Calculated properties

- one Ti atom on free-standing monolayer 1H-MoS2 with one S vacancy in the upper face, at 2% biaxial tension, where it lands from above: r2SCAN+rVV10 (remark: this method missed its lab check) height above the sheet's mid-plane 1.83 Å
- one Ti atom on free-standing monolayer 1H-MoTe2 with one Te vacancy in the upper face, where it lands from below: r2SCAN+rVV10 (remark: this method missed its lab check) height above the sheet's mid-plane -3.39 Å